| crystal | space group | system | method | remark | result |
|---|---|---|---|---|---|
| ZnO | - | substitutional nitrogen on the oxygen site neighboring a missing zinc atom, most stable configuration of each charge state | DD-r2SCAN | not checked against measurements | lowest principal value of the elastic dipole (positive if it expands the crystal) (charge +1, Fermi level at the valence band top) 11.4 eV; middle principal value of the elastic dipole (positive if it expands the crystal) (charge +1, Fermi level at the valence band top) 12.3 eV; highest principal value of the elastic dipole (positive if it expands the crystal) (charge +1, Fermi level at the valence band top) 14.7 eV |
| monoclinic ZrO$_{2}$ | P2$_{1}$/c | substitutional technetium on the zirconium site, most stable configuration of each charge state | DD-r2SCAN | the supercell may bias an open shell's anisotropy; not checked against measurements | lowest principal value of the elastic dipole (positive if it expands the crystal) (charge +1, Fermi level at the valence band top) -11.6 eV; middle principal value of the elastic dipole (positive if it expands the crystal) (charge +1, Fermi level at the valence band top) -9.0 eV; highest principal value of the elastic dipole (positive if it expands the crystal) (charge +1, Fermi level at the valence band top) -6.0 eV |
| θ-CuAl$_{2}$ | - | substitutional lithium on the aluminum site | DFT-PBEsol | not checked against measurements | lowest principal value of the elastic dipole (positive if it expands the crystal) -1.9 eV; middle principal value of the elastic dipole (positive if it expands the crystal) -0.7 eV; highest principal value of the elastic dipole (positive if it expands the crystal) 1.3 eV |
| monoclinic HfO$_{2}$ | - | substitutional tantalum on the hafnium site, most stable configuration of each charge state | DD-r2SCAN | not checked against measurements | lowest principal value of the elastic dipole (positive if it expands the crystal) (charge +1, Fermi level at the valence band top) -8.7 eV; middle principal value of the elastic dipole (positive if it expands the crystal) (charge +1, Fermi level at the valence band top) -4.3 eV; highest principal value of the elastic dipole (positive if it expands the crystal) (charge +1, Fermi level at the valence band top) -3.3 eV |
| GaP | - | arsenic in an interstitial position, at the lowest point of the migration energy curve | hybrid DFT (HSE06) | a rival form or path lies close; not checked against measurements | lowest principal value of the elastic dipole (positive if it expands the crystal) (charge -1, Fermi level at the valence band top) 10.4 eV; middle principal value of the elastic dipole (positive if it expands the crystal) (charge -1, Fermi level at the valence band top) 13.5 eV; highest principal value of the elastic dipole (positive if it expands the crystal) (charge -1, Fermi level at the valence band top) 20.5 eV |
| zincblende SiGe | - | missing silicon atom neighboring hydrogen in an interstitial position, ordered alloy, ground-state structure in each charge state | hybrid DFT (HSE06) | not checked against measurements | lowest principal value of the elastic dipole (positive if it expands the crystal) (charge 0) -13.9 eV; middle principal value of the elastic dipole (positive if it expands the crystal) (charge 0) -1.0 eV; highest principal value of the elastic dipole (positive if it expands the crystal) (charge 0) 4.3 eV |
| α-Al$_{2}$O$_{3}$ | - | helium in an interstitial position, at the lowest point of the migration energy curve | DFT-PBEsol | not checked against measurements | lowest principal value of the elastic dipole (positive if it expands the crystal) (charge 0) 4.1 eV; middle principal value of the elastic dipole (positive if it expands the crystal) (charge 0) 4.1 eV; highest principal value of the elastic dipole (positive if it expands the crystal) (charge 0) 5.3 eV |
| bixbyite In2O3 | Ia-3 | Os on In's site, in its lowest form at each charge | hybrid DFT (HSE06) | the supercell may bias an open shell's anisotropy; not checked against measurements | lowest principal value of the elastic dipole (positive if it expands the crystal) (charge +2, Fermi level at the valence band top) -4.8 eV; middle principal value of the elastic dipole (positive if it expands the crystal) (charge +2, Fermi level at the valence band top) -4.8 eV; highest principal value of the elastic dipole (positive if it expands the crystal) (charge +2, Fermi level at the valence band top) -0.9 eV |